DFT results

Within HSE06 ΔSCF on r2SCAN+rVV10 geometries, a Cl atom (in Cl3Ti; bonded to Ti; accepting an H bond from O; one of 3 alike) of the adsorbed product of the step O-H* + TiCl4 → O-TiCl3* + HCl on dimer-reconstructed Si₀.₅Ge₀.₅(100) bearing OH on Si and H on Ge in all dimers, in an alternating left-right pattern along the row (adsorbate coverage of 0.82 per nm²) (remark: its lab check passed, but had no case like this; one random arrangement of the alloy; the product may have lower forms; less sure, as electrons probably drifted into a level that the hole pulls down) is found to have a binding energy E_b of the chlorine 2p3/2 level with respect to the vacuum level of the surface without adsorbates (calibrated to one measured line) of 203.99 eV.